First-principles data

Within r²SCAN+U, Rb3NpO4 (P2/c) is found to have a number of electrons in occupied 2p states per O atom of 4.9 and an oxygen 2p band centre (filled states only, valence band top at zero) of -2.60 eV.
orthorhombic Ga2CoSc5 (Pbam) was studied in r2SCAN meta-GGA, where its number of electrons in occupied 3d states per Sc atom equals 1.8, its mean energy of the filled scandium 3d states measured from the Fermi level equals -1.47 eV, its number of electrons in occupied 3d states per Co atom equals 7.8, its mean energy of the filled cobalt 3d states measured from the Fermi level equals -2.12 eV, its number of electrons in occupied 4s states per Ga atom equals 1.3 and its mean energy of the filled gallium 4s states measured from the Fermi level equals -6.40 eV.
monoclinic SnAu6Mn (C2/m) was studied in r2SCAN meta-GGA, where its number of electrons in occupied 5p states per Sn atom equals 2.9 and its mean energy of the filled tin 5p states measured from the Fermi level equals -4.25 eV.
NaTl2UCl6 (C2/m) was studied in r²SCAN+U, where its number of electrons in occupied 3p states per Cl atom equals 5.5 and its chlorine 3p band centre (filled states only, valence band top at zero) equals -4.13 eV.